LDA run on VPdAu [Pmmm], -1% uniaxial strain along [001] finished: average DOS within approximately ±0.2 eV of the Fermi level = 0.791 states/eV per atom
HSE06 run on rhombohedral FrCrSe2 [R-3m] finished: net spin moment = 0.75 μ_B/atom
PBEsol run on hexagonal W2Ir3Pt3 [P-6m2] finished: calculated density = 21.59 g/cm³, ⟨d_NN⟩ = 2.728 angstrom, a = 5.525 angstrom, c lattice constant = 4.449 angstrom, ⟨d_NN⟩ (Pt site, 12-fold coordination) = 2.752 angstrom
r2SCAN+D3(BJ) run on triclinic C4H5NO4S [P-1], +1% biaxial strain parallel to (100) (remark: doubtful) finished: electron effective mass = 2.75 m_e
BEEF-vdW run on monoclinic Al6As3Sb2Bi [C2/m] finished: calculated VBM–CBM gap = 0.00 eV
HSE06 run on hexagonal Zr3ReAl3Si2 [P-62m] finished: calculated VBM–CBM gap = 0.00 eV
vdW-DF-C09 run on Li2Ba2AsBi [Amm2] (remark: doubtful: it includes the strain energy of another functional's geometry) finished: E_f = -1.01 eV/atom
PBEsol run on triclinic MgGaBSe2STe [P1] (remark: doubtful) finished: electron effective mass = 0.23 m_e
PET-OMAD-S (machine-learned potential) run on tetragonal Sr2CaPBi [P4/mmm] finished: volume per atom = 34.9 Å³/atom
GLLB-SC run on β-Zn2V2O7 [C2/m] (remark: doubtful: the cells may differ in a second way, such as a distortion that only some of them made, so their differences needn't come from the stated change) finished: electron effective mass = 2.16 m_e
SevenNet-l3i5 (machine-learned potential) run on trigonal MgCeNi2P2 [P-3m1] finished: E_f = -0.91 eV/atom
PBEsol run on GdCdAsO [P4/nmm] finished: volume per atom = 18.7 Å³/atom
HSE06 run on Ba4Hf3RuO12 [P4/mmm] finished: calculated VBM–CBM gap = 0.00 eV
r²SCAN run on tetragonal KCu4S3 [P4/mmm] finished: volume per atom = 17.3 Å³/atom
MACE-MPA-0+D3(BJ) (machine-learned potential) run on tetragonal ZnIn2GeN4 [I-42m] finished: Hill shear modulus = 53.21 GPa, Young's modulus E in the Hill approximation = 140.4 GPa, elastic stiffness coefficient c11 = 171.7 GPa, elastic stiffness coefficient c12 = 107.3 GPa, elastic stiffness coefficient c13 = 110.6 GPa, elastic stiffness coefficient c33 = 164.1 GPa
r²SCAN run on Zr2VTe4 [P-1] finished: average DOS within approximately ±0.4 eV of the Fermi level = 0.435 states/eV per atom, highest spin magnetic moment among all atomic sites = 2.493 μB